Simulation summary

We ran r²SCAN on body-centered cubic lithium metal and found that its density of states within about 0.4 eV of the Fermi energy is 0.445 states/eV per atom.
We ran r²SCAN on Y2Pd2CdHgGe4 [#21] and found that its density of states within about 0.4 eV of the Fermi energy is 0.242 states/eV per atom and its frequency of the highest optical mode at Γ in the computed cell is 277.8 cm-1.
When Ca4Zn [#139] is calculated with GGA-PBEsol, the density of states within about 0.4 eV of the Fermi energy is 1.011 states/eV per atom.
When NbSn3S8 [#164] (at p = 2 GPa) is calculated with HISS, the density of states within about 0.4 eV of the Fermi energy is 0.249 states/eV per atom.
We ran r²SCAN on PtCu [#194] and found that its density of states within about 0.4 eV of the Fermi energy is 0.466 states/eV per atom and its frequency of the highest optical mode at Γ in the computed cell is 236.4 cm-1.
We ran vdW-DF3-opt1 on BaCaSb [P4/nmm] (remark: doubtful: the average over energy may be far from the value at the Fermi level itself, and can even change the other way) and found that its density of states within about 0.4 eV of the Fermi energy is 1.158 states/eV per atom.
When NbVAl [Imma] is calculated with DFT-LDA, the density of states within about 0.4 eV of the Fermi energy is 0.914 states/eV per atom.
When Ta8AlGaGe2 [#89] (ε_biax = +2.4% in the (001) plane) is calculated with DFT-LDA, the density of states within about 0.4 eV of the Fermi energy is 0.643 states/eV per atom.
We ran HSE on PdAgSn4 [#123] and found that its density of states within about 0.4 eV of the Fermi energy is 0.385 states/eV per atom.
We ran rev-vdW-DF2 on La3Cu2 [#69] and found that its density of states within about 0.4 eV of the Fermi energy is 1.200 states/eV per atom.
When La3Y3Zn3Mg2Al [#44] is calculated with TM, the density of states within about 0.4 eV of the Fermi energy is 0.923 states/eV per atom.
We ran r²SCAN+SOC on Zr6AuSn [#200] and found that its density of states within about 0.4 eV of the Fermi energy is 0.794 states/eV per atom.